PBEsol run on Sr4Sb3 (I-43d, #220), Sb_Sr^0, Sr-rich case, periodic cell with 28 atoms finished: formation enthalpy = 4.14 eV
PBEsol run on CrGa2AlO6 (R3, #146), v_Ga^0 (site 1 of 2), 40-atom cell, chemical potentials of the pure elements finished: formation enthalpy = 4.13 eV
r2SCAN run on AgIn4AlSe8 (P-42m, #111), v_Se^0 (next to 1 Al and 2 In), 28-atom cell, chemical potentials of the pure elements finished: formation enthalpy = 2.37 eV
r2SCAN run on BaMg4In8 (C2/m), neutral In interstitial, 26-atom cell, from the pure elements (remark: doubtful) finished: formation enthalpy = 1.43 eV
r2SCAN run on TiPd12Sn3 (P4/mmm), neutral Sn-on-Pd antisite (site 5 of 5), 32-atom cell, from the pure elements finished: formation enthalpy = 1.11 eV
rVV10 run on ZrSn2Se6 (P-3m1, #164), Sn_Zr^0, 36-atom cell, chemical potentials of the pure elements finished: formation enthalpy = 3.42 eV
PBEsol run on ZrWO4 (I41/amd, #141), Ne_i^0, 24-atom cell, chemical potentials of the pure elements finished: formation enthalpy = 3.61 eV
r2SCAN run on Ge6STe5 (P1, #1), v_Ge^0 (site 6 of 6), 24-atom cell, chemical potentials of the pure elements (remark: doubtful: it includes the strain energy of another functional's geometry) finished: formation enthalpy = -0.02 eV
HSE06 run on ordered Mg0.125Hg0.25Zn0.625S (P3m1, #156), v_S^0 (site 8 of 8), 48-atom cell, chemical potentials of the pure elements (remark: doubtful: it includes the strain energy of another functional's geometry) finished: formation enthalpy = 3.87 eV
PET-OMat-S (machine-learned potential) run on ordered Ga1.5Al0.5NP (Amm2, #38), Al_Ga^0 (site 2 of 2), 32-atom cell, chemical potentials of the pure elements finished: formation enthalpy = -1.05 eV
PBEsol run on Y3Si2 (P4/mbm, #127), v_Y^0 (6-fold site), Y-rich case, periodic cell with 30 atoms finished: formation enthalpy = 3.15 eV
r²SCAN+rVV10 run on MgHfPt2Sb2 (Fdd2, #43), Hf_Pt^0, 24-atom cell, chemical potentials of the pure elements finished: formation enthalpy = 4.76 eV
LDA run on Pd3Al (P4/mbm), neutral Pd vacancy (site 2 of 3), 32-atom cell, Al-rich (remark: doubtful: a label or description may not fit the structure that was computed) finished: formation enthalpy = 0.77 eV
PET-OMAD-S (machine-learned potential) run on RuPt (P4/nmm, #129), v_Ru^0, Ru-rich case, periodic cell with 36 atoms finished: formation enthalpy = 2.20 eV
PET-OMat-S+D3(BJ) (machine-learned potential) run on WSSe (Pnnm, #58), Se_W^0, 24-atom cell, chemical potentials of the pure elements finished: formation enthalpy = 5.05 eV
PBEsol run on Y3Pd2Zn (P-3m1, #164), v_Y^0 (next to 4 Pd and 4 Zn), 36-atom cell, chemical potentials of the pure elements finished: formation enthalpy = 1.86 eV
r2SCAN run on BaRuPtO6 (P312, #149), Cu_i^0, 27-atom cell, chemical potentials of the pure elements finished: formation enthalpy = -0.81 eV
PBEsol run on ZrPd2 (I4/mmm, #139), v_Zr^0, Pd-rich case, periodic cell with 27 atoms finished: formation enthalpy = 1.90 eV
PET-OMat-S (machine-learned potential) run on Ti5GeSi2 (Fmmm, #69), v_Ti^0 (11-fold site), 32-atom cell, chemical potentials of the pure elements finished: formation enthalpy = 2.85 eV
HSE06 run on Zr7C2N5 (P-1), neutral Zr vacancy (next to 6 N), 28-atom cell, from the pure elements (remark: doubtful: it includes the strain energy of another functional's geometry) finished: formation enthalpy = 3.37 eV
PBEsol run on Ti6Al2P (P-62m), neutral Ti vacancy (14-fold site), 54-atom cell, from the pure elements finished: formation enthalpy = 2.90 eV
r2SCAN run on MgY3N (Pm-3m, #221), O_i^0, 40-atom cell, chemical potentials of the pure elements finished: formation enthalpy = -5.51 eV
r2SCAN run on AlSb (P42/mnm, #136), He_i^0, Al-rich case, periodic cell with 32 atoms finished: formation enthalpy = 0.40 eV
SevenNet-l3i5 (machine-learned potential) run on Ta4Mn5Al (P4/mmm, #123), v_Ta^0 (8-fold site), 40-atom cell, chemical potentials of the pure elements finished: formation enthalpy = 3.16 eV
PBEsol run on Cs2KRhF6 (Fm-3m, #225), Cs_K^0, 40-atom cell, chemical potentials of the pure elements finished: formation enthalpy = 0.92 eV
HSE06 run on Li2In2SiS6 (Cc, #9), v_In^0 (site 2 of 2), 44-atom cell, chemical potentials of the pure elements finished: formation enthalpy = 4.47 eV
r²SCAN+D3(BJ)-ATM run on Zr6N2O (Pnnm, #58), B_i^0, 36-atom cell, chemical potentials of the pure elements (remark: doubtful: it includes the strain energy of another functional's geometry) finished: formation enthalpy = -0.72 eV
PBEsol run on In2Al5As6Sb (Cm, #8), v_As^0 (site 1 of 6), 42-atom cell, chemical potentials of the pure elements finished: formation enthalpy = 3.85 eV
HSE06 run on PbSnO3 (C2/c, #15), v_Sn^0 (site 1 of 2), 40-atom cell, chemical potentials of the pure elements finished: formation enthalpy = 6.39 eV
HSE06 run on Zr2InC (R-3m, #166), B_i^0, 52-atom cell, chemical potentials of the pure elements (remark: doubtful: it includes the strain energy of another functional's geometry) finished: formation enthalpy = 1.47 eV
SevenNet-l3i5 (machine-learned potential) run on Hf3Ta4NbC8 (P2/m, #10), v_Ta^0 (site 1 of 3), 32-atom cell, chemical potentials of the pure elements finished: formation enthalpy = 5.74 eV
r2SCAN run on NbSiC2 (Pmn21), neutral Nb vacancy, 32-atom cell, from the pure elements finished: formation enthalpy = 2.48 eV